formula, theory, remark, "vacancy-mediated migration barrier of substitutional F on Ru sites along [1-210], as an F–vacancy pair [eV]", "vacancy-mediated migration barrier of substitutional F on Ru sites along [10-1-4], as an F–vacancy pair [eV]", Em of interstitial F along [1-210] [eV], Em of interstitial F along [10-1-4] [eV]
F diffusion along the (20-21)[1-210] symmetric tilt grain boundary in hcp Ru, RPBE, the same calculation in r2SCAN missed its lab check, 1.50, 3.43, 0.59, 2.17